First-principles data

formula	symmetry	system	theory	remark	result
Al9Cu2Ir	P4/mmm, No. 123	Si_{Al} (site 4 of 4), 1 in every 36 substituted	r2SCAN	-	DOS near EF (about ±0.4 eV) 0.328 states/eV per atom
NbTiSi4	C2/m, No. 12	-	HSE12s	-	DOS near EF (about ±0.4 eV) 0.331 states/eV per atom
AlCuAu	Ama2, No. 40	V_{Al}^0, 36 atoms/cell	r2SCAN+D4	-	DOS near EF (about ±0.4 eV) 0.273 states/eV per atom
A15 AlNb3	Pm-3n, No. 223	Sc_{Nb}, 1 in every 24 substituted	PBEsol	-	DOS near EF (about ±0.4 eV) 1.189 states/eV per atom
PdY	P2_1/m, No. 11	-	HSE06	-	DOS near EF (about ±0.4 eV) 0.527 states/eV per atom
CoFe4Ge2	R-3m, No. 166	-	SOGGA11	-	DOS near EF (about ±0.4 eV) 0.769 states/eV per atom; spin polarisation near the Fermi level 0.81 %; highest spin moment of any atom 2.304 μ_B
Cu3Ge	P6_3/mmc, No. 194	N_{i}^0, 24 atoms/cell	MS2	-	DOS near EF (about ±0.4 eV) 0.288 states/eV per atom
AlMn2Si	P4/mmm, No. 123	V_{Mn}^0, 32 atoms/cell	r2SCAN+rVV10	doubtful	DOS near EF (about ±0.4 eV) 0.522 states/eV per atom; spin polarisation near the Fermi level -54.51 %